First-principles data

According to r2SCAN+rVV10, a shorted capacitor of wurtzite AlN (0001) on Pt(111) and under Ti-ended TiN(111) (8 cation planes thick, fcc Pt and rock-salt TiN strained to fit the film, abrupt single-domain model, polarized toward the top interface) (remark: the same calculation in HSE06 missed its lab check; an electrode reconstructed) has an electron SBH at the interface on the tail side of the polarization vector of 3.46 eV, a φBn at the interface where P points from the film into the electrode of 2.58 eV, a hole SBH at the interface on the tail side of the polarization vector of 1.44 eV and a Schottky barrier for holes ΦBp (P toward the contact) of 2.33 eV.
According to TASK on r2SCAN+rVV10 geometries, a shorted thin-film capacitor of wurtzite-structured Al0.67Sc0.33N(0001) with Ti-terminated TiN(111) as top and bottom electrodes (8 cation planes thick, ordered alloy with zigzag chains of the rarer cation, rock-salt TiN strained to fit the film, abrupt single-domain model, with 1/3 N removed and 1/3 O added for each outermost cation at its top interface, polarized toward the top interface) (remark: the same calculation in HSE06 missed its lab check; the electrode is strained by up to 5.6%) has an electron SBH at the interface on the tail side of the polarization vector of 0.87 eV, a φBn at the interface where P points from the film into the electrode of 1.01 eV, a hole SBH at the interface on the tail side of the polarization vector of 3.08 eV and a Schottky barrier for holes ΦBp (P toward the contact) of 2.94 eV.
At the LDA on r2SCAN+rVV10 geometries level, a shorted capacitor of polar (Pca21) Hf0.5Zr0.5O2 (111) between Pt(111) electrodes (6 cation planes thick, ordered alloy, fcc Pt strained to fit the film, abrupt single-domain model, polarization counted from cubic fluorite, with Si in place of all the outermost cations at its top interface, polarized toward the top interface) (remark: the same calculation in HSE06 missed its lab check; an electrode reconstructed; rough, as the potential in the film isn't linear) shows an electron SBH at the interface on the tail side of the polarization vector of 1.89 eV, a φBn at the interface where P points from the film into the electrode of 1.48 eV, a hole SBH at the interface on the tail side of the polarization vector of 2.03 eV and a Schottky barrier for holes ΦBp (P toward the contact) of 2.43 eV.
According to PBEsol on r2SCAN+rVV10 geometries, a polar o-phase (Pca21) Hf0.5Zr0.5O2 (111) layer between two grounded Ir (111) contacts (6 cation planes thick, ordered alloy, fcc Ir strained to fit the film, abrupt single-domain model, polarization counted from cubic fluorite, with 1/2 O removed and 1/2 N added for each outermost cation at its top interface, polarized away from the top interface) (remark: the same calculation in HSE06 missed its lab check) has an electron SBH at the interface on the tail side of the polarization vector of 1.71 eV, a φBn at the interface where P points from the film into the electrode of 1.97 eV, a hole SBH at the interface on the tail side of the polarization vector of 2.31 eV and a Schottky barrier for holes ΦBp (P toward the contact) of 2.05 eV.
According to TASK on r2SCAN+rVV10 geometries, a shorted capacitor of polar (Pca21) ZrO2 (001) between Ti-ended TiN(111) electrodes (8 cation planes thick, rock-salt TiN strained to fit the film, abrupt single-domain model, polarization counted from cubic fluorite, with 1/2 O added and 1/2 H added for each outermost cation at its top interface, polarized away from the top interface) (remark: the same calculation in HSE06 missed its lab check; a band edge is near the Fermi level in r2SCAN+rVV10, so carriers may spill into the film; electrons in the film probably pin an interface's barrier) has an electron SBH at the interface on the tail side of the polarization vector of 0.96 eV, a φBn at the interface where P points from the film into the electrode of 0.13 eV, a hole SBH at the interface on the tail side of the polarization vector of 4.17 eV and a Schottky barrier for holes ΦBp (P toward the contact) of 5.00 eV.
According to HSE06 band edges on the r2SCAN+rVV10 line-up, a shorted capacitor of tetragonal (P42/nmc) Hf0.5Zr0.5O2 (100) between Ta-ended TaN(111) electrodes (8 cation planes thick, ordered alloy, clamped to the polar phase's lattice, pseudocubic indices, fourfold axis in the plane along the polar phase's long axis, rock-salt TaN strained to fit the film, abrupt single-domain model) (remark: this method missed its lab check; some inner layers became distorted; an electrode reconstructed; rough, as the potential in the film isn't linear) has a conduction band offset from the electrode Fermi level, mean of both interfaces of 0.93 eV and a valence band offset to the electrode Fermi level, averaged over both interfaces of 4.92 eV.
According to LDA on r2SCAN+rVV10 geometries, a shorted capacitor of polar (Pca21) Hf0.5Zr0.5O2 (001) between Ti-ended TiN(111) electrodes (8 cation planes thick, ordered alloy, rock-salt TiN strained to fit the film, abrupt single-domain model, polarization counted from cubic fluorite, with Al in place of the metal of the electrode's first plane at its top interface, polarized toward the top interface) (remark: the same calculation in HSE06 missed its lab check; electrons in the film probably pin an interface's barrier; the film became distorted at an interface) has an electron SBH at the interface on the tail side of the polarization vector of 0.81 eV, a φBn at the interface where P points from the film into the electrode of 0.22 eV, a hole SBH at the interface on the tail side of the polarization vector of 3.18 eV and a Schottky barrier for holes ΦBp (P toward the contact) of 3.76 eV.
At the HSE06 band edges on the r2SCAN+rVV10 line-up level, (001)-oriented polar orthorhombic HfO2 (space group Pca2_1) between short-circuited (110)-oriented tungsten electrodes (8 cation planes thick, bcc W strained to fit the film, abrupt single-domain model, polarization counted from cubic fluorite, with 1/2 O removed for each outermost cation at its top interface, polarized toward the top interface) (remark: this method missed its lab check) shows an electron SBH at the interface on the tail side of the polarization vector of 2.16 eV, a φBn at the interface where P points from the film into the electrode of 1.91 eV, a hole SBH at the interface on the tail side of the polarization vector of 3.96 eV and a Schottky barrier for holes ΦBp (P toward the contact) of 4.21 eV.
According to PBEsol on r2SCAN+rVV10 geometries, a ferroelectric o-phase (Pca21) Hf0.5Zr0.5O2 (001) layer between two grounded O-terminated RuO2 (100) contacts (10 cation planes thick, ordered alloy, rutile RuO2 strained to fit the film, abrupt single-domain model, polarization counted from cubic fluorite) (remark: the same calculation in HSE06 missed its lab check; sensitive to spin) has an electron SBH at the interface on the tail side of the polarization vector of 3.10 eV, a φBn at the interface where P points from the film into the electrode of 1.63 eV, a hole SBH at the interface on the tail side of the polarization vector of 0.92 eV and a Schottky barrier for holes ΦBp (P toward the contact) of 2.39 eV.
According to LDA on r2SCAN+rVV10 geometries, a tetragonal BaTiO3(001) thin film (space group P4mm) with platinum (001) top and bottom electrodes shorted together (thickness 17 cation planes, BaO ends, fcc Pt electrodes strained to the ferroelectric, ideal sharp monodomain model, complete Sr replacement of the top interface's outermost cations, P pointing toward the top interface) (remark: the same calculation in HSE06 missed its lab check) has an electron SBH at the interface on the tail side of the polarization vector of 0.50 eV, a φBn at the interface where P points from the film into the electrode of 0.33 eV, a hole SBH at the interface on the tail side of the polarization vector of 1.27 eV and a Schottky barrier for holes ΦBp (P toward the contact) of 1.44 eV.
According to LDA on r2SCAN+rVV10 geometries, a ferroelectric o-phase (Pca21) Hf0.5Zr0.5O2 (001) layer between two grounded O-terminated IrO2 (100) contacts (10 cation planes thick, ordered alloy, rutile IrO2 strained to fit the film, abrupt single-domain model, polarization counted from cubic fluorite) (remark: the same calculation in HSE06 missed its lab check; the film became distorted at an interface) has an electron SBH at the interface on the tail side of the polarization vector of 3.11 eV, a φBn at the interface where P points from the film into the electrode of 1.21 eV, a hole SBH at the interface on the tail side of the polarization vector of 0.85 eV and a Schottky barrier for holes ΦBp (P toward the contact) of 2.75 eV.
At the TASK on r2SCAN+rVV10 geometries level, (001)-oriented polar orthorhombic ZrO2 (space group Pca2_1) between short-circuited (110)-oriented molybdenum electrodes (8 cation planes thick, bcc Mo strained to fit the film, abrupt single-domain model, polarization counted from cubic fluorite, with 1/2 H added for each outermost cation at its top interface, polarized away from the top interface) (remark: the same calculation in HSE06 missed its lab check) shows an electron SBH at the interface on the tail side of the polarization vector of 1.85 eV, a φBn at the interface where P points from the film into the electrode of 1.68 eV, a hole SBH at the interface on the tail side of the polarization vector of 3.27 eV and a Schottky barrier for holes ΦBp (P toward the contact) of 3.43 eV.